First-principles data

[r²SCAN+U+rVV10 shifted to the HSE06 gap] CrCsGe2Br8 [P-3]: computed absorption onset relative to the band gap = 0.26 eV, threshold energy for direct absorption of 10 per micrometer = 3.46 eV, 589 nm absorption coefficient due to k-conserving transitions = 0.00 per μm, ideal solar cell efficiency for a 0.5 μm thick absorber with direct absorption only = 9.0 %
[r²SCAN+U+rVV10 shifted to the HSE06 gap] MnRb2BrCl5 [I4mm]: computed absorption onset relative to the band gap = 0.22 eV, threshold energy for direct absorption of 10 per micrometer = 2.45 eV, 589 nm absorption coefficient due to k-conserving transitions = 2.0 per μm, ideal solar cell efficiency for a 0.5 μm thick absorber with direct absorption only = 20.7 %
[r²SCAN shifted to the HSE06 gap] SnCdCuO4 [Imma]: computed absorption onset relative to the band gap = 0.60 eV, threshold energy for direct absorption of 10 per micrometer = 3.35 eV, 589 nm absorption coefficient due to k-conserving transitions = 0.00 per μm, ideal solar cell efficiency for a 0.5 μm thick absorber with direct absorption only = 4.1 %
[r²SCAN+rVV10 shifted to the HSE06 gap] RbAgZrSe3 [P21/m]: computed absorption onset relative to the band gap = 0.40 eV, threshold energy for direct absorption of 10 per micrometer = 2.55 eV, 589 nm absorption coefficient due to k-conserving transitions = 4.4 per μm, ideal solar cell efficiency for a 0.5 μm thick absorber with direct absorption only = 20.7 %
[r²SCAN shifted to the HSE06 gap] arsenopyrite-type RuSbS: computed absorption onset relative to the band gap = 0.22 eV, threshold energy for direct absorption of 10 per micrometer = 1.88 eV, 589 nm absorption coefficient due to k-conserving transitions = 23 per μm, ideal solar cell efficiency for a 0.5 μm thick absorber with direct absorption only = 23.9 %
[r²SCAN shifted to the HSE06 gap+SOC] Bi2SnS4 [R-3m]: computed absorption onset relative to the band gap = 0.22 eV, threshold energy for direct absorption of 10 per micrometer = 1.30 eV, 589 nm absorption coefficient due to k-conserving transitions = 42 per μm, ideal solar cell efficiency for a 0.5 μm thick absorber with direct absorption only = 14.2 %
[r²SCAN shifted to the HSE06 gap] CdK3F7 [Cm]: computed absorption onset relative to the band gap = 0.03 eV, threshold energy for direct absorption of 10 per micrometer = 4.67 eV, 589 nm absorption coefficient due to k-conserving transitions = 0.00 per μm, ideal solar cell efficiency for a 0.5 μm thick absorber with direct absorption only = 3.7 %
[r²SCAN shifted to the HSE06 gap] VAg3F8 [C222]: computed absorption onset relative to the band gap = 0.24 eV, threshold energy for direct absorption of 10 per micrometer = 0.45 eV, 589 nm absorption coefficient due to k-conserving transitions = 7.8 per μm, ideal solar cell efficiency for a 0.5 μm thick absorber with direct absorption only = 0.6 %